Simulation summary

HSE06 on r2SCAN geometries predicts that a Ga atom (bonded to 4 O; 2.73 Å from the defect) at an O vacancy (charge +2; the missing O was bonded to 1 In, 1 Ga and 2 Zn; nearest metals Zn at 1.6 Å, In at 2.3 Å, Zn at 2.3 Å, Ga at 2.7 Å and In at 3.4 Å) in InGaZnO4 quenched into the amorphous state at 270 K ps⁻¹ (remark: such values missed their lab check; a learned potential made the glass) has a ⁷¹Ga quadrupolar coupling constant C_Q of -22.2 MHz. B2GP-PLYP-D3(BJ)//ωB97X-D3(BJ) predicts that the splitting of WF(g) into atomic tungsten and atomic fluorine (remark: not checked against measurements; a ground state's spin is unsure) has a BDE(0 K) of 5.47 eV. RPBE//rev-vdW-DF2 gives the reaction MoF6* + Si* → MoF5* + SiF* on Si-terminated Mo3Si(110) a transition-state energy relative to the separately adsorbed reactants of 1.11 eV. HSE06-D3(BJ)//r2SCAN+rVV10 with a ωB97M-V cluster correction gives the etch step (*O)2SiF2 + HF(g) → (*O)SiF3 + *OH (HF breaking the Si-O back bond; once the site has reacted with 1 HF) on α-cristobalite SiO2(101) slab terminated with F at an areal density of 4.9 nm⁻² (A_cell = 1.63 nm²) (remark: r2SCAN+rVV10 missed its lab check on barriers) an Ea (from the adsorbed state) of 1.16 eV, a transition-state energy minus the sum of the isolated reactant energies of 1.00 eV, a reverse barrier of 1.17 eV and an overall energy barrier (largest rise from any state to a later one) of 1.16 eV.